amorphous form of InGaZnO4, Ga atom (bonded to 4 O at 1.78 to 1.90 Å), defect-free, quenched sample 8 by r2SCAN with semicore states (remark: such values missed their lab check; a learned potential made the glass) => quadrupole coupling C_Q of ⁷¹Ga 24.7 MHz